[DD-PBE0 on HSE06 geometries] germanium (Ge), substitutional Ag, at the measured lattice, charge -2, spin 1/2, about Cs symmetry, nucleus: Ge with 3 Ge at 2.43 to 2.45 Å and 1 Ag at 2.48 Å, with the most spin (remark: probably depends on the cell's size; sensitive to the k-mesh; the isotropic part lacks core polarization): isotropic component of the germanium-73 hyperfine tensor = -69.8 MHz, ⁷³Ge anisotropic hf coupling A_aniso (A∥ = A_iso + 2A_aniso) = -9.95 MHz